Simulation summary

With PBE0-D3(BJ)//ωB97X-D3(BJ), we obtain for the gas-phase dissociative ionization e⁻ + TeMe(CF3) → Te(CF3)⁺ + CH3 + 2 e⁻ (remark: not checked against measurements) a thermodynamic threshold (T = 0 K) of 11.51 eV.
Calculations on an isolated pair of neutral B and Xe atoms (lowest electronic state found, spin-unrestricted) with scalar-relativistic r2SCAN yield a net number of unpaired spins at a separation of 1.6 Å of 3, a net number of unpaired spins at a separation of 1.8 Å of 1, a net number of unpaired spins at a separation of 2 Å of 1, a net number of unpaired spins at a separation of 2.2 Å of 1, a net number of unpaired spins at a separation of 2.4 Å of 1 and a net number of unpaired spins at a separation of 2.6 Å of 1.